Calculated properties

Within r²SCAN+rVV10, a surface Pt atom (bonded to 9 Pt, and to N of the adsorbate; 0.2 Å above the adsorbate-free surface's top heavy atom) beside reacted NF3 (split into FN (on Pt) and 2 × F (on Pt)) on bare Pt(111) (coverage 0.94 per nm²) (remark: other products may be lower) is found to have a smallest bonded Pt–Pt distance of 2.78 angstrom, a largest bonded Pt–Pt distance of 2.95 angstrom and a d(Pt–N_ads) of 1.82 angstrom.